DFT results

[vdW-DF-cx] 1T-MoTe2: magnetic moment per atom = 0.00 μ_B/atom
[r2SCAN] SrAlGeO3(BO3) (R-3, #148): magnetic moment per atom = 0.00 μ_B/atom
[r2SCAN] Cs2TlCuGeTe4 (P212121): magnetic moment per atom = 0.00 μ_B/atom
[PBEsol] Sc2PbC (R-3m, #166): magnetic moment per atom = 0.00 μ_B/atom
[r²SCAN+rVV10] LiInTe2 (P-4m2): magnetic moment per atom = 0.00 μ_B/atom
[HSE06+D3] PbBi2O4 (R-3m, #166): magnetic moment per atom = 0.00 μ_B/atom
[r²SCAN+U] MnVSiO4 (Imma, #74): magnetic moment per atom = 0.00 μ_B/atom
[r²SCAN+rVV10] LiCu4B10C10N10I5 (Pm, #6): magnetic moment per atom = 0.00 μ_B/atom